Simulation summary

According to B2GP-PLYP-D3(BJ)//ωB97X-D3(BJ), the gas-phase dissociative ionization e⁻ + MgHCl → MgCl + H⁺ + 2 e⁻ (remark: not checked against measurements) has a thermochemical threshold Eth(0 K) of 16.40 eV.
At the B2GP-PLYP-D3(BJ)//ωB97X-D3(BJ) level, the gas-phase dissociative electron attachment e⁻ + Al(iPr)Cl2 → Al(iPr)Cl⁻ + Cl (remark: not checked against measurements) shows a thermochemical threshold Eth(0 K) of 3.51 eV.
According to LAK, Cl on O's site in a stack of amorphous HfO2 between TaN(001) electrodes with 4.8 more O per nm² (2.0 Å from the electrode's outer plane at interface 1, at a site bonded to 2 Hf + 1 Ta, 8.0×10¹³ per cm²) (remark: one site in one model; includes a wider rearrangement of the stack; only its sign was checked against measurements) has a change in the barrier to electrons at the gate electrode (positive when the effective work function goes up) of -0.19 eV.
At the DFT (PBEsol) level, perovskite BaTiO3 with 4 Sn for Ti in 8 formula units (one quasi-random cell, stress-free, space group Cc, pseudocubic axes a ≤ b ≤ c, single domain at 0 K and fixed strain) (remark: the same calculation in r2SCAN+rVV10 missed its lab check; the cell is polar, so this may be a frozen ferroelectric's response) shows a relative permittivity εr in the a direction from the D–E chord between ±1 MV/cm of 32.8, an a-axis polarisation induced by a field of 1 MV/cm in the less polarisable sense of 2.72 μC/cm2, a volumetric energy density on charging to 1 MV cm⁻¹ in the dielectrically stiffer sense along a of 1.35 J/cm³, an electric-field-induced polarisation at 1 MV/cm along the softer of the ±a directions of 2.91 μC/cm2 and an energy-storage density W at E = 1 MV/cm (E ∥ a, softer sense) of 1.47 J/cm³.
At the PBE0-D3(BJ)//ωB97X-D3(BJ) level, gaseous Mo(EtCp) (name: (ethylcyclopentadienyl)molybdenum) shows an electronic energy of the doublet state relative to the sextet state of 0.33 eV and an Eel(quartet) − Eel(sextet) of 0.22 eV.
At the HSE06 on r2SCAN+rVV10 geometries level, the tetragonal polymorph of Hf0.5Zr0.5O2 (P42/nmc) with 6.25% of its cation sites taken by Ca and 6.25% by W (stress-free, one quasi-random Hf14Zr14Ca2W2O64 cell) (remark: the same calculation in r2SCAN+rVV10 missed its lab check; the tetragonal cell is distorted, and is tetragonal only on average) shows an energy relative to the polar orthorhombic Pca2_1 phase of 0.5 meV per formula unit.
At the DFT (r2SCAN) level, a Zn atom (bonded to 5 O; 3.64 Å from the defect) at an O vacancy holding one H (charge +1; as H on metal; the missing O was bonded to 1 In and 3 Zn; nearest metals Zn at 1.9 Å, Zn at 2.0 Å, In at 2.3 Å, Zn at 2.4 Å and Zn at 3.1 Å) in amorphous In-Zn-O with In:Zn = 1:3 (remark: not checked against measurements; a learned potential made the glass; without the cell's charged background, about 0.2 eV higher per unit of positive charge; with the core hole its sign may differ) shows an initial-state contribution to the Zn 1s binding energy shift from the average over Zn atoms in the defect-free film of -0.21 eV and a Zn 1s binding energy shift in the initial-state approximation, relative to the same atom without the defect of 0.01 eV.
According to DFT (r2SCAN), the (V_Si + H_i) complex in zircon-type ZrSiO4 (in its lowest form at each charge) (remark: not checked against measurements) has an Ω_rel for q = -3 with EF at the valence-band maximum of 9.4 Å³, a relaxation volume in charge state -3 with the Fermi level at the conduction band minimum of -3.9 Å³, a dE_f/dε_∥ ((001) biaxial strain, tension positive, charge state -3, EF = E_VBM) of -104 meV/%, a rate of change of the formation energy with uniaxial-stress tensile strain along [100], q = -3, Fermi energy at the valence band edge, lowest value over orientations of -61 meV/% and a max ∂E_form/∂ε for [100] uniaxial stress, tension positive, maximum taken over orientations, charge state q = -3, εF = VBM of -38 meV/%.
According to DFT (r2SCAN), t-HfO2:Er (P42/nmc) with 6.25% Er on the cation sublattice and 1.56% charge-compensating V_O on the O sublattice (clamped to the polar phase's (001) plane at -2% biaxial strain, in its own lowest orientation, one quasi-random Hf30Er2O63 cell) (remark: not checked against measurements) has a minimum pseudocubic lattice parameter of 4.943 angstrom, a bpc (apc ≤ bpc ≤ cpc) of 5.125 angstrom and a largest pseudocubic lattice parameter of 5.155 angstrom.
At the DFT (r2SCAN) level, Pca2₁ HfO2 with 6.25% Si on the cation sites ((001) film at -1% biaxial strain, one quasi-random Hf30Si2O64 cell, uniform polarization reversal with oxygen crossing the cation planes, through Pbcm) (remark: the same calculation in r2SCAN+rVV10 missed its lab check; real films switch at far lower fields) shows an intrinsic coercive field from the maximum slope of the switching path, forward of 26.7 MV/cm and an intrinsic coercive field for backward switching, from the steepest slope of the energy path of 21.3 MV/cm.
At the CCSD(T)//ωB97X-D3(BJ) level, the gas-phase reaction e + NO → N⁺ + O + 2e (remark: not checked against measurements) shows a thermochemical threshold Eth(0 K) of 20.85 eV.
At the rev-vdW-DF2 level, CH3CH2CH2C adsorbed on N/Ti-terminated TiN(100) shows a net charge of the adsorbed species by Bader analysis of -0.26 e, a ΔWF on adsorption, 1.07 nm² per adsorbate of -0.04 eV and a highest adsorbate normal-mode frequency (harmonic approximation) of 3008 cm^-1.
At the rev-vdW-DF2 level, NH adsorbed on Rh(111) precovered with 6.0 NH per nm² (1.01 nm² cell) shows a nearest surface Rh distance from adsorbate N of 1.96 angstrom and an internal N-H bond length of the adsorbate of 1.03 angstrom.
At the ωB97M-V//r2SCAN+rVV10 level, the ligand transfer F* + HI → I* + HF, which hands I to a top Ga atom (originally bonded to 3 F and 2 O) on fluorinated β-Ga2O3(010) with 11.6 F/nm² (1.37 nm² cell) (remark: r2SCAN+rVV10 missed its lab check on barriers; a higher saddle may lie on the way; the saddle covers only a later part of the step; the saddle covers only part of the step; the saddle may be that of another motion; the surface is metastable, as it has a lower form) shows an activation energy of the reverse reaction, measured from the adsorbed products of 0.57 eV.
According to r2SCAN+rVV10, the band of the symmetric C-H stretch of CH3 bonded to C (4 modes per cell) at the reacting site after the step Hf(NEtMe)4 → Hf(NEtMe)3* + NEtMe* on clean p(2×2)-reconstructed Si(100) surface with asymmetric dimers (1.2 nm² cell) (remark: the product may have lower forms) has an intensity-weighted band center in the harmonic approximation of 3006 cm^-1, a fundamental frequency in the Morse oscillator model of 2876 cm^-1 and an ω_harm (D in place of H) of 2161 cm^-1.
At the r2SCAN + Landauer transport level, W at the Σ3 (111)[1-10] symmetric tilt grain boundary (coherent twin) in fcc Cu (substituting for Cu, 1.51 solute atoms per nm²) (remark: this method missed its lab check on pure metals' clean boundaries; the solute hardly binds there; the solute's site lies off the boundary plane; may not be converged) shows an impurity-induced excess boundary resistance (resistance × area) of 0.488 fΩ m², an AR of 0.513 fΩ m², a mean probability of electron backscattering at the interface of 36.4 % and a Landauer conductance per unit cross-sectional area of 0.7095 ×10¹⁵ S/m².
According to r2SCAN+rVV10, a free-standing (110) film of 6 cation layers cut from tetragonal (P42/nmc) Hf0.5Zr0.5O2 (indexed on a 3.6 × 3.6 × 5.2 Å cell, Hf and Zr in alternate planes, with 2 × (O replaced by 2 F) on each face per 26 Å² cell) (remark: not checked against measurements; it may have no barrier to the lower form; only metastable) has a surface stress along the 5.06 Å cell edge (tensile positive) of 0.50 N/m, a diagonal component of the surface stress tensor perpendicular to the 5.06 Å lattice vector (tension taken as positive) of -1.42 N/m and a magnitude of the surface stress fxy (x along the 5.06 Å cell edge) of 0.01 N/m.
According to transition-state theory on PBEsol with r2SCAN+rVV10's prefactor, a single Mo atom adsorbed on a pseudomorphic Ag bilayer on W(110) (remark: not checked against measurements; the added element's arrangement is assumed; the prefactor is assumed, and may be tenfold off) has a site-exchange rate per path with a top-layer atom, 25 °C of 0.0067 s⁻¹, a site-exchange rate per path with a top-layer atom, 100 °C of 5.5 s⁻¹, a site-exchange rate per path with a top-layer atom, 250 °C of 11000 s⁻¹ and a site-exchange rate per path with a top-layer atom, 400 °C of 780000 s⁻¹.
At the scalar-relativistic r2SCAN level, a free pair of neutral hydrogen atoms (lowest electronic state found) shows a highest occupied molecular orbital energy at a separation of 0.05 Å of -16.38 eV, a highest occupied molecular orbital energy at a separation of 0.07 Å of -16.24 eV, a highest occupied molecular orbital energy at a separation of 0.1 Å of -16.00 eV, a highest occupied molecular orbital energy at a separation of 0.125 Å of -15.77 eV, a highest occupied molecular orbital energy at a separation of 0.15 Å of -15.53 eV and a highest occupied molecular orbital energy at a separation of 0.2 Å of -15.02 eV.
According to hybrid DFT (HSE06), wurtzite AlN with germanium substituted on 6.25% of cation sites and a compensating cation-vacancy concentration of 2.08% of cation sites (stress-free, one quasi-random Al44Ge3N48 cell, single domain) (remark: the same calculation in r2SCAN+rVV10 missed its lab check) has a piezoelectric coefficient d33 of 5.8 pm/V, a piezoelectric coefficient d31 of -2.4 pm/V, a piezoelectric coefficient d15 of -2.7 pm/V and a thin-film piezoelectric coefficient d33,f along c, substrate-clamped of 4.38 pm/V.
According to DFT (r2SCAN), zinc blende Al0.67Sc0.33N with Y on 8.33% of the cation sites (stress-free, one quasi-random Al28Sc16Y4N48 cell) (remark: not checked against measurements) has a ΔE relative to wurtzite of 130.5 meV per formula unit.
At the r2SCAN+rVV10 level, polar orthorhombic (Pca21) Hf0.5Zr0.5O2 with V on 12.5% of the cation sites and compensating vacancies on 3.12% of the cation sites (stress-free, one quasi-random Zr14Hf13V4O64 cell, lowest unconstrained path found for polarization reversal in 32 formula units) (remark: not checked against measurements) shows a polarisation switching barrier of 33.7 meV per formula unit.
At the transition-state theory on ωB97M-V//r2SCAN+rVV10 level, the reaction O-H* + Ru(tmm)(CO)3 → O-Ru(CO)3(tmm·H)* (Ru(tmm)(CO)3 = tricarbonyl(trimethylenemethane)ruthenium) at a full inhibitor layer of bis(dimethylamino)dimethylsilane (bound by SiMe2(NMe2)2 + H* → SiC4H12N* + C2H7N; 2.0 per nm²), less one molecule per cell, on β-Si3N4(0001) surface with OH and NH densities of 6.0 and 6.0 nm⁻², respectively (1.50 nm² cell, gas at 10 Pa) (remark: not checked against measurements; the slab has a lower form; with estimated vibrations) shows an Arrhenius activation energy at 250 °C, relative to the adsorbed state of 1.42 eV, a decadic logarithm of the rate coefficient in s⁻¹ for reaction out of the adsorbed state at 250 °C of -1.3, a lg(k_rev/s⁻¹), T = 250 °C of 0.9 and a log10(forward TOF / s⁻¹) at 250 °C, without the back reaction of -8.4.
At the ωB97M-V/SMD//B3LYP-D4 level, the aqueous cleavage of the Si-O bond of Si(OSiH3)2(SiH3)-OSiH3 (a cluster model of silicon's native oxide) by HF with H3O⁺ (3 further explicit waters, etchant at 1 mol/L, its parts already together, associative path) (remark: this method missed its lab check; the change with temperature is unreliable) shows a Gibbs energy of activation at 80 °C taken as the largest increase from the reactants or any preceding minimum of 74.2 kJ mol⁻¹ and a common logarithm of the transition-state theory (TST) rate per bond per second with 1 molar pre-associated etchant at 80 °C of 1.9.